| Compound | Case | Theory | Remark | Result |
|---|---|---|---|---|
| polar orthorhombic ZrO₂ with Ge substituting for 6.25% of the cations | film orientation (001), biaxial strain +2%, one Zr₃₀Ge₂O₆₄ SQS, switching path: uniform, via Pbcm, oxygen through the cation planes | r2SCAN+rVV10 | not checked against measurements | ΔEsw (switching barrier) 186.6 meV per formula unit; energy difference between the reversed and initial states at fixed dopant positions 0.2 meV per formula unit; switched charge density along c divided by two (Ps) 80.9 μC cm⁻² |
| AlN (wurtzite), Zn content 8.33% and Zr content 8.33% of cation sites | σ = 0, Al₄₀Zn₄Zr₄N₄₈ SQS (one configuration), homogeneous P reversal, wurtzite → h-BN-like → inverted wurtzite | DFT-LDA | not checked against measurements | ΔEsw (switching barrier) 155.0 meV per formula unit; energy difference between the reversed and initial states at fixed dopant positions 0.1 meV per formula unit; switched charge density along c divided by two (Ps) 125.6 μC cm⁻² |
| wurtzite GaN with Er on 41.7% of the cation sites | stress-free, one quasi-random Ga28Er20N48 cell, lowest unconstrained path found for polarization reversal in 48 formula units | HSE06 on r2SCAN+rVV10 geometries | not checked against measurements | ΔEsw (switching barrier) 49.0 meV per formula unit |
| polar orthorhombic HfO₂ with Ce substituting for 9.38% of the cations | cell relaxed to zero stress, single Hf₂₉Ce₃O₆₄ SQS, all units switched together via the tetragonal structure | DFT (r2SCAN) | not checked against measurements | ΔEsw (switching barrier) 63.0 meV per formula unit; energy difference between the reversed and initial states at fixed dopant positions 3.3 meV per formula unit; switched charge density along c divided by two (Ps) 48.2 μC cm⁻² |
| wurtzite-type AlN substituted with zinc on 12.5% of the cation sites and compensating nitrogen vacancies on 4.17% of the nitrogen sites | σ = 0, Al₄₂Zn₆N₄₆ SQS (one configuration), homogeneous P reversal, wurtzite → h-BN-like → inverted wurtzite | HSE06 on r2SCAN+rVV10 geometries | not checked against measurements | ΔEsw (switching barrier) 207.5 meV per formula unit |
| polar Pca2₁ HfO₂ containing Cd on 6.25% of cation sites together with compensating O-site vacancies on 3.12% of O sites | stress-free boundary conditions, one quasirandom Hf₃₀Cd₂O₆₂ simulation cell, whole-cell polarization switching that swaps polar and spacer layers | DFT (PBEsol) | not checked against measurements | ΔEsw (switching barrier) 70.4 meV per formula unit; energy difference between the reversed and initial states at fixed dopant positions 40.2 meV per formula unit; switched charge density along c divided by two (Ps) 49.1 μC cm⁻² |
| B4-type ZnO with 25% of its cation sites occupied by Mg, columnar dopant ordering along the c axis | zero stress, Zn₃₆Mg₁₂O₄₈ supercell, lowest-energy unconstrained polarization switching path found for 48 formula units | DFT (PBEsol) | not checked against measurements | ΔEsw (switching barrier) 55.3 meV per formula unit |
| polar Pca2₁ Hf₀.₅Zr₀.₅O₂ with cation-site fractions of 6.25% Ca and 6.25% W | unstressed, one Hf₁₄Zr₁₄Ca₂W₂O₆₄ SQS, uniform polarization inversion, SA-type oxygen displacement across the cation planes, Pbcm structure on the path | DFT (PBEsol) | not checked against measurements | ΔEsw (switching barrier) 137.5 meV per formula unit; energy difference between the reversed and initial states at fixed dopant positions 1.0 meV per formula unit; switched charge density along c divided by two (Ps) 67.5 μC cm⁻² |
| polar Pca2₁ HfO₂ containing Sr on 3.12% of cation sites together with compensating O-site vacancies on 1.56% of O sites | ε = +2% (biaxial), (111) film, Hf₃₁SrO₆₃ SQS supercell, uniform P reversal along the tetragonal-mediated path | DFT-LDA | not checked against measurements; the tetragonal structure is no minimum here, so the path may pass by others | ΔEsw (switching barrier) 45.4 meV per formula unit; energy difference between the reversed and initial states at fixed dopant positions 17.5 meV per formula unit; switched charge density along c divided by two (Ps) 47.2 μC cm⁻² |
| wurtzite AlN with 41.7% Sc on the cation sublattice | (0001) layer, -3% biaxial strain, one quasi-random Al₂₈Sc₂₀N₄₈ structure, lowest polarization-inversion path found with no constraint on the path, 48 formula units | DFT (PBEsol) | not checked against measurements | ΔEsw (switching barrier) 65.9 meV per formula unit |
| polar Pca2₁ Hf₀.₅Zr₀.₅O₂ containing Sc on 6.25% of cation sites together with compensating O-site vacancies on 1.56% of O sites | film orientation (111), biaxial strain -3%, one Hf₁₅Zr₁₅Sc₂O₆₃ SQS, switching path: uniform, polar ↔ spacer layer swap | DFT-LDA | not checked against measurements | ΔEsw (switching barrier) 41.2 meV per formula unit; energy difference between the reversed and initial states at fixed dopant positions 22.1 meV per formula unit; switched charge density along c divided by two (Ps) 58.4 μC cm⁻² |
| polar Pca2₁ Hf₀.₅Zr₀.₅O₂ containing Mn on 6.25% of cation sites together with compensating O-site vacancies on 3.12% of O sites | cell relaxed to zero stress, single Hf₁₅Zr₁₅Mn₂O₆₂ SQS, all units switched together via the tetragonal structure | DFT (r2SCAN) | not checked against measurements | ΔEsw (switching barrier) 43.8 meV per formula unit; energy difference between the reversed and initial states at fixed dopant positions 23.0 meV per formula unit; switched charge density along c divided by two (Ps) 44.2 μC cm⁻² |